Within r2SCAN meta-GGA, HfRh₅ (Cmmm, orthorhombic) ((001) in-plane biaxial strain of -0.5%) is found to have a longest distance from Hf to its first shell of neighbours of 2.791 Å and a strain normal to the (001) plane of 0.512 %.
Within vdW-DF2, AsGaIn₅P₅ (P3m1, trigonal) is found to have a volume of 28.1 Å³ per atom.
CuNiCo2O4 (P2/m) was studied in SevenNet-l3i5 (machine-learned potential), where its bulk modulus equals 94 GPa.
S₇SeV₂Zr₂ (Cm, monoclinic) was studied in EV93, where its density of states within about 0.4 eV of the Fermi level equals 0.335 states/eV per atom, its spin polarisation near the Fermi level equals 83.39 % and its largest spin moment on one atom equals 1.167 μB.